First-principles data

At the PBEsol ΔSCF on r2SCAN+rVV10 geometries level, a surface Ti atom (bonded to 6 O; 1.4 Å below the adsorbate-free surface's top heavy atom) beside the adsorbed product of the step O-Ti(OEt)3* + H2O → O-Ti(OH)(OEt)2* + EtOH (earlier: Ti(OEt)4 monomer binds at O-H and loses OEt as EtOH) on hydroxylated anatase TiO2(001) at a terminal OH coverage of 4.7 nm⁻² (areal coverage of 0.78 per square nanometer) (remark: its lab check passed, but had no case like this; the real surface's full reconstruction is left out; its calibration, in a metal, may not carry over; the product may have lower forms; less sure for a transition metal in a compound) shows a Ti 2p3/2 core-level binding energy (CLBE, from the surface's pre-adsorption vacuum level, aligned to one measured peak) of 462.68 eV.

According to r2SCAN ΔSCF on r2SCAN+rVV10 geometries, a surface Ti atom (bonded to 5 N, and to C of the adsorbate; 0.1 Å below the adsorbate-free surface's top heavy atom; one of 4 alike) beside intact adsorbed CoCp(CO)2 on pristine TiN(100) (areal coverage of 0.86 per square nanometer) (remark: its lab check passed, but had no case like this; partly dissociated, with a bond stretched by over 18%; its calibration, in a metal, may not carry over) has a binding energy of the Ti 2p3/2 photoemission line (zero at the Fermi level, calibrated using one measured line) of 454.91 eV.

According to r2SCAN ΔSCF on r2SCAN+rVV10 geometries, a surface Ti atom (bonded to H and 9 Ti; 0.1 Å below the adsorbate-free surface's top heavy atom) beside reacted hexafluoroacetylacetone (enol) (split into C5HF4O2 (on Ti), 2 × F (on Ti) and H (on Ti)) on bare (0001)-oriented titanium surface (areal coverage of 0.84 per square nanometer) (remark: its lab check passed, but had no case like this; other products may be lower) has a binding energy of the Ti 2p3/2 photoemission line (zero at the Fermi level, calibrated using one measured line) of 453.52 eV, a Ti 2p3/2 binding energy shift relative to the substrate peak of -0.20 eV, a Ti 2p3/2 CLS in the initial-state approximation, relative to the substrate peak of -0.14 eV and a final-state contribution to the Ti 2p3/2 core-level shift relative to the substrate peak of -0.06 eV.

According to RPBE ΔSCF on r2SCAN+rVV10 geometries, a surface Ti atom (bonded to 7 Si, and to F of the adsorbate; 0.1 Å above the adsorbate-free surface's top heavy atom) beside reacted SF4 (split into S (on Si and Ti), 3 × F (on Ti) and F (on Si and Ti)) on bare, unpassivated (001) surface of the C54 polymorph of TiSi2 (areal coverage of 0.64 per square nanometer) (remark: its lab check passed, but had no case like this; the thin slab distorts; the surface is metastable, as it has a lower form; its calibration, in a metal, may not carry over; other products may be lower) has a binding energy of the Ti 2p3/2 photoemission line (zero at the Fermi level, calibrated using one measured line) of 454.48 eV.